DFT results

With r2SCAN + one-dimensional multiphonon theory with HSE06 coupling, we obtain for interstitial hydrogen (H_i) in Si (spin-polarized, total moment 0 μB at charge state +1 and 1 μB at charge state 0) (remark: one charge is never the lowest (negative U); from an extrapolated curve; other routes probably dominate; such values missed their lab check badly, and real capture can be far faster) a direct NMP electron capture cross section, 300 K, charge state +1 of 1.5e-14 cm².
With one-shot HSE06 on r2SCAN+rVV10 orbitals and geometries, we obtain for a free-standing (112) film of 8 cation layers cut from tetragonal (P42/nmc) HfO2 (indexed on a 3.6 × 3.6 × 5.2 Å cell, with 5 H2O taken up on each face per 36 Å² cell) (remark: not checked against measurements) an energy of the parent bulk crystal relative to the bulk monoclinic (P21/c) phase of 155.5 meV per cation.
Calculations on gaseous NHtBu (name: tert-butylaminyl radical) with r2SCAN-D4//ωB97X-D3(BJ) (remark: this method's mean absolute error is over its lab check's limit) yield an adiabatic electron affinity of 0.63 eV.
Calculations on the aqueous conversion of [Co(NO3)(OH)(H2O)4] (octahedral, quartet, ligand bound by 1 O) to [Co(NO3)(OH)(H2O)2] (trigonal bipyramidal, quartet, ligand bound by 2 O) (balanced by liquid water; ligand, in any protonation state: nitrate) with r2SCAN-D4/SMD//B3LYP-D4 with no outer waters (remark: not checked against measurements) yield a standard Gibbs free energy change at 25 °C of -3.2 kJ mol⁻¹.
With BEEF-vdW on rescaled rev-vdW-DF2 geometries, we obtain for N/Mo(111) (nitrogen in the energetically favored site, area density 1.9 nm⁻²) (remark: the same calculation in rev-vdW-DF2 missed its lab check on pure metals) an adsorption energy for NH3(g) + * → N* + 3/2 H2(g) (negative if exothermic) of -0.51 eV.
With r2SCAN ΔSCF on r2SCAN+rVV10 geometries, we obtain for an Al atom (bonded to O and 2 C, and to O of the surface) of intact adsorbed AlMe2(OiPr) on dehydrated amorphous SiO2 with strained, exposed Si sites and 1.4 free OH/nm² (surface concentration Γ = 0.69 nm⁻²) (remark: its lab check passed, but had no case like this; one small patch, and a learned potential made the glass; the surface is metastable, as it has a lower form; its calibration, in a metal, may not carry over; at best metastable, as a reacted form is lower) an Al 2p3/2 BE (vs. E_vac of the adsorbate-free surface, one-point calibration to experiment) of 79.82 eV.
With HSE06 ΔSCF on r2SCAN+rVV10 geometries, we obtain for a Cl atom (no bond to the surface; accepting 3 H bonds from N) of reacted HCl (split into Cl (with no bond to the surface) and H (on N)) on AlN(0001) slab with a mixed top termination of 75% Al–NH2 and 25% Al–NH3 (surface concentration Γ = 1.00 nm⁻²) (remark: its lab check passed, but had no case like this; the slab has an unscreened polarization field; the slab's own field lowers the top's lines by roughly 0.55 eV against the substrate's; other products may be lower) a Cl 2p3/2 BE (vs. E_vac of the adsorbate-free surface, one-point calibration to experiment) of 200.71 eV.
With PBE0-D3(BJ)//ωB97X-D3(BJ), we obtain for the gas-phase dissociative ionization e⁻ + HfF4 → HfF3 + F⁺ + 2 e⁻ (remark: not checked against measurements) an E_th (thermochemical, 0 K) of 24.19 eV.
Calculations on an O atom (bonded to 1 In, 1 Ga and 2 Zn; 2.91 Å from the defect) at interstitial H (charge -1; as H on metal; nearest metals Zn at 1.6 Å, Zn at 1.8 Å, Ga at 3.0 Å, Zn at 3.4 Å and Zn at 3.4 Å) in amorphous InGaZnO4 cooled from the melt at 3 K/ps with DFT (r2SCAN) (remark: such values missed their lab check; a learned potential made the glass; usually not the lowest form at this charge; includes a lasting rearrangement of the glass) yield a nuclear quadrupole coupling constant C_Q of ¹⁷O of -2.75 MHz and an EFG tensor asymmetry of 0.71.
Calculations on non-polar orthorhombic (Pbcn) HfO2 with B on 12.5% of the cation sites and compensating vacancies on 3.12% of the O sites (stress-free, one quasi-random Hf28B4O62 cell) with HSE06 on r2SCAN+rVV10 geometries (remark: not checked against measurements) yield a calculated band-gap energy (counting any defect levels) of 6.00 eV.
Calculations on a Zn atom (bonded to 5 O at 1.97 to 2.15 Å) in a-In–Ga–Zn–O with cation ratio In:Ga:Zn = 3:1:2 (pristine, quenched model 7) with r2SCAN with semicore states (remark: such values missed their lab check; a learned potential made the glass) yield a ⁶⁷Zn quadrupole coupling C_Q (eQV_zz/h) of -16.4 MHz.
Calculations on Lu-substituted wurtzite GaN (4.17% cation-site substitution) (unstressed, disorder represented by a single Ga46Lu2N48 quasirandom cell) with r2SCAN+rVV10 yield an average Born effective charge of Ga perpendicular to the c axis of 2.64 e, a mean c-axis Born effective charge of Ga of 2.77 e, an average Born effective charge of Lu perpendicular to the c axis of 2.81 e, a mean c-axis Born effective charge of Lu of 3.11 e, an average Born effective charge of N perpendicular to the c axis of -2.65 e and a mean c-axis Born effective charge of N of -2.79 e.
With HSE06 on r2SCAN geometries, we obtain for an O vacancy holding two H (charge +1; as two H on metals; the missing O was bonded to 3 In; nearest metals In at 2.1 Å, In at 2.1 Å, In at 2.2 Å, Zn at 3.3 Å and Zn at 3.4 Å) in amorphous In-Zn oxide (In:Zn = 5:1) (remark: not checked against measurements; a learned potential made the glass; the structure isn't a minimum in HSE06; this form is never the stable one in HSE06) an rms width of the whole ESR spectrum from In, Ga and H hyperfine coupling of 21.4 mT, a square root of the second central moment of the full EPR spectrum due to In, Ga and H hyperfine interactions without the nucleus contributing most of 15.7 mT and a participation ratio (PR) of the spin density as a fraction of a roughly 170-atom cell of 0.029.
Calculations on phosphorus on the silicon site (P_Si) in sinoite (Si2N2O) (lowest formation energy configuration for each q) with DFT (r2SCAN) (remark: not checked against measurements) yield a minimum eigenvalue of the elastic dipole tensor P(q = +1), electron chemical potential at the VBM (positive for a defect that expands the host) of -8.6 eV, an intermediate principal double-force moment of the defect (elastic dipole, positive = expansive), charge +1, Fermi level at the top of the valence band of -7.5 eV and an elastic dipole tensor, max. principal value (q = +1, E_F at VBM, > 0 for expansion) of -5.4 eV.
Calculations on an orthorhombic (Pca2_1) Hf0.5Zr0.5O2(001) ferroelectric capacitor with Mo(110) electrodes at zero bias (8 cation planes thick, ordered alloy, bcc Mo strained to fit the film, abrupt single-domain model, polarization counted from cubic fluorite, with Ta in place of all the outermost cations and 1/2 O added for each outermost cation at its top interface, polarized away from the top interface, planes counted from the interface that the polarization points away from) with r2SCAN+rVV10 (remark: not checked against measurements) yield an average cation charge from Bader analysis in cation layer 1 of 2.58 e, an average cation charge from Bader analysis in cation layer 2 of 2.68 e, an average cation charge from Bader analysis in cation layer 3 of 2.67 e, an average cation charge from Bader analysis in cation layer 4 of 2.67 e, an average cation charge from Bader analysis in cation layer 5 of 2.67 e and an average cation charge from Bader analysis in cation layer 6 of 2.67 e.
Calculations on the gas-phase reaction Mo(NEt2)5 → MoH(NEt2)4 + EtN=CHMe with ωB97M(2)//PBE0-D3(BJ) (remark: not checked against measurements) yield a molar enthalpy of reaction, Δ_rH_m, at 298 K of 83.4 kJ mol⁻¹.
With LAK on r2SCAN geometries, we obtain for an In atom (bonded to 5 O; 2.72 Å from the defect) at an O vacancy holding two H (charge +2; as one H on metal and a hydroxyl; the missing O was bonded to 3 In and 1 Zn; nearest metals Zn at 1.9 Å, In at 2.1 Å, In at 2.2 Å, In at 2.4 Å and In at 3.6 Å) in amorphous In-Ga-Zn oxide (In:Ga:Zn = 4:1:1) (remark: such values missed their lab check, which had only other elements; a learned potential made the glass) a C_Q (e²qQ/h) of ¹¹⁵In of 315 MHz.
Calculations on a vacuum-separated ZrO2 (010) slab containing 6 cation layers and constructed from the monoclinic structure (space group P21/c) (biaxial strain ε = +1.5%, bare surfaces) with r2SCAN+rVV10 (remark: not checked against measurements) yield a surface energy γ (mean of both faces, relative to the equally strained crystal) of 1.67 J/m^2, an energy relative to the unstrained bulk monoclinic (P21/c) phase of 489.0 meV per cation, an energy of the equally strained parent crystal relative to the unstrained bulk monoclinic (P21/c) phase of 9.7 meV per cation and an unsigned vacuum potential jump ΔV_vac between opposite faces of 0.00 eV.
With DFT (r2SCAN), we obtain for Dy-doped zinc-blende AlN (16.7% of cations replaced) (unstressed, disorder represented by a single Al40Dy8N48 quasirandom cell) (remark: not checked against measurements) a lattice parameter a of 4.516 angstrom.
Calculations on F_O in amorphous In-Ga oxide (In:Ga = 1:2) (averaged over sites) with hybrid DFT (HSE06) (remark: a learned potential made the glass; not checked against measurements; some sites trap no further electrons; some of its traps are shallow in r2SCAN, and may ionise in a larger cell) yield a (1+/1-) CTL below the CBM of -0.52 eV.
With r2SCAN + SOC + Boltzmann transport with a constant mean free path, we obtain for Ti3AuH3 (Pm-3n, no. 223) (r²SCAN geometry) (remark: the same calculation in r2SCAN missed its lab check) a 295 K Hall concentration (unsigned, from the mean Hall coefficient) of 1.53 ×10²² cm⁻³ and a 295 K Hall mobility per nm of MFP of 2.33 cm2/V·s.
With B2GP-PLYP-D3(BJ)//ωB97X-D3(BJ), we obtain for the gas-phase dissociative ionization e⁻ + AsH2(NEtMe) → AsH2 + NEtMe⁺ (rearranged) + 2 e⁻ (remark: not checked against measurements) an E_th (thermochemical, 0 K) of 7.41 eV.
Calculations on the reaction Zr(NMe2)4 → ZrC8H24N4* (in which the surface's N-Si bond parts; Zr(NMe2)4 = tetrakis(dimethylamido)zirconium) on amorphous Si3N4 with 4.3 NH2 and 4.3 NH per 100 Å² of surface (1.16 nm² surface unit cell, gas-phase pressure of 10 Pa) with transition-state theory on rev-vdW-DF2//r2SCAN+rVV10 (remark: this method missed its lab check on sticking probabilities; its edge-sharing tetrahedra may be unusually reactive; one patch of a glass that a learned potential made; the slab has a lower form; with estimated vibrations) yield a common logarithm of the forward reaction rate coefficient (per second, from the adsorbed state) at 250 °C of -1.8.
Calculations on the gas-phase dissociation Ga(allyl)Me → Ga(allyl) + CH3 with ωB97M-V//ωB97X-D3(BJ) (remark: not checked against measurements) yield a bond cleavage energy at 0 K of 1.15 eV.
With r2SCAN+rVV10, we obtain for the reaction HCl(g) → Cl(surface) + 1/2 H2(g) on Al(111) slab, initially bare, with Cl surface coverage of 1.2 atoms per square nanometre (surface unit cell of 0.83 nm²) (remark: this method missed its lab check) a mean reaction energy between zero coverage and this coverage of -1.27 eV.
With LAK ΔSCF on r2SCAN geometries, we obtain for the mean line of the regular N atoms inside the electrode in a stack of amorphous Al2O3 sandwiched between TiN(001) electrodes (remark: one small model of the interface; the stack has a lower, rebuilt form) a N 1s BE (vs. E_F, calibrated to one measured line) of 397.06 eV.
With r2SCAN molecular dynamics, we obtain for one impact of a neutral 25 eV F atom on bare (111) face of Cu (normally incident on a substrate at 0 K, aimed 0.1 Å off the outermost copper atom, along a line 0.10 Å from top-layer copper and 1.36 Å from copper 2.1 Å beneath the top, depths from the outermost substrate atom, negative on the vacuum side) (remark: the pseudopotentials make the closest collision's repulsion too low; one trajectory, not a mean) a slab kinetic energy at 62.6 fs of 8.13 eV and a slab kinetic energy at 148.6 fs of 4.61 eV.
With ωB97M-V//ωB97X-D3(BJ), we obtain for gaseous SnF2(OH) (name: difluoro(hydroxo)tin) a Sn 5s weight in the hole orbital created by vertical ionization of 38 %, a Sn 5p weight in the hole orbital created by vertical ionization of 21 %, a F 2p weight in the hole orbital created by vertical ionization of 19 %, an O 2p weight in the hole orbital created by vertical ionization of 17 %, a proportion of the orbital losing an electron on vertical ionization that is not described by the free atoms' occupied shells of 5 % and a √⟨r²⟩ of the orbital emptied upon vertical ionization of 1.7 angstrom.
With HSE06 (relaxed in HSE06) + transition-state theory with r2SCAN prefactors, we obtain for O vacancy in amorphous In–Ga–Zn–O with a cation ratio In:Ga:Zn of 1:1:2 (162-atom supercell, sample 2) (remark: a learned potential made the glass; not checked against measurements) a log10 of the effective defect diffusivity in cm²/s at 100 °C, Fermi level at the conduction band minimum, including trapping at charge 0 of -19.9, a log10 of the effective defect diffusivity in cm²/s at 200 °C, Fermi level at the conduction band minimum, including trapping at charge 0 of -15.8, a log10 of the effective defect diffusivity in cm²/s at 300 °C, Fermi level at the conduction band minimum, including trapping at charge 0 of -13.3 and a log10 of the effective defect diffusivity in cm²/s at 400 °C, Fermi level at the conduction band minimum, including trapping at charge 0 of -11.5.
Calculations on an In atom (bonded to 6 O; 3.54 Å from the defect) at an O vacancy (charge +2; the missing O was bonded to 1 In and 2 Ga; nearest metals Ga at 2.1 Å, In at 2.4 Å, Ga at 2.5 Å, Ga at 3.2 Å and Ga at 3.4 Å) in a-In–Ga–Zn–O with cation ratio In:Ga:Zn = 1:2:1 with LAK on r2SCAN geometries (remark: such values missed their lab check, which had only other elements; a learned potential made the glass) yield a C_Q (e²qQ/h) of ¹¹⁵In of 320 MHz.
With DFT-PBEsol, we obtain for cleavage through a sheet of Cu on Fe sites in the (110) plane of Fe (Im-3m) (4.55 Cu per nm² or 1 per 4 primitive cells of the plane, neutral cell, cut between atomic planes 1.97 Å apart) an unrelaxed separation energy at an opening displacement of 0.25 Å of 0.426 J/m^2, an unrelaxed separation energy at an opening displacement of 0.45 Å of 1.093 J/m^2, an unrelaxed separation energy at an opening displacement of 0.55 Å of 1.459 J/m^2, an unrelaxed separation energy at an opening displacement of 0.65 Å of 1.824 J/m^2, an unrelaxed separation energy at an opening displacement of 0.9 Å of 2.678 J/m^2 and an unrelaxed separation energy at an opening displacement of 1.4 Å of 3.939 J/m^2.
With DFT (r2SCAN), we obtain for an In atom (bonded to 5 O; 3.81 Å from the defect) at an O vacancy (charge 0; the missing O was bonded to 3 In and 1 Ga; nearest metals Ga at 1.8 Å, In at 2.0 Å, In at 2.4 Å, In at 2.5 Å and Ga at 3.5 Å) in a-In–Ga–Zn–O with cation ratio In:Ga:Zn = 2:1:2 (remark: such values missed their lab check, which had only other elements; a learned potential made the glass) a C_Q (e²qQ/h) of ¹¹⁵In of 226 MHz and an EFG tensor asymmetry of 0.45.